First-principles data

As₅In₇Sb₂ (#12), tin-on-antimony substitution, 1-in-4 replacement
functional: HSE03
electronic DOS in a window of about ±0.4 eV centered on the Fermi energy: 0.445 states/eV per atom